According to hybrid DFT (HSE06), orthorhombic Ba2SrO3 (space group Immm) (-3% uniaxial strain along [010]) has a calculated direct band gap of 3.251 eV.